{"formula": "ditantalum pentoxide", "sg": "#59", "xc": "GGA-PBEsol", "density [g/cm³]": 7.583, "mean distance to the nearest neighbour [Å]": 1.929, "lattice constant a [Å]": 3.845, "lattice constant b [Å]": 13.02, "lattice constant c [Å]": 3.867, "shortest distance from Ta to another atom [Å]": 1.903, "expt.": "Ta2O5 (phase not stated): density = 8.2 g/cm³ (printed as specific gravity)"}
{"formula": "Sn2SeTe", "sg": "#166", "xc": "GGA-PBEsol", "density [g/cm³]": 6.478, "mean distance to the nearest neighbour [Å]": 3.020, "lattice constant a [Å]": 4.324, "lattice constant c [Å]": 21.09, "mean distance from the Sn site to its 6 nearest neighbours [Å]": 3.055}
{"formula": "CdO", "sg": "F-43m", "case": "-0.75% biaxial strain in the (001) plane", "xc": "GGA-PBEsol", "density [g/cm³]": 6.544, "mean distance to the nearest neighbour [Å]": 2.196, "shortest distance from O to its first shell of neighbours [Å]": 2.196, "longest distance from O to its first shell of neighbours [Å]": 2.196, "strain normal to the (001) plane [%]": 1.321, "expt.": "unstrained CdO (cubic, Fm-3m): density = 8150 kg/m³ (298 K)"}
{"formula": "alpha-CsPbI3", "sg": "Pm-3m", "xc": "GGA-PBEsol", "density [g/cm³]": 4.880, "mean distance to the nearest neighbour [Å]": 3.389, "lattice constant a [Å]": 6.260, "mean distance from the Pb site to its 6 nearest neighbours [Å]": 3.130, "expt.": "a = 6.289 Å (cubic perovskite)"}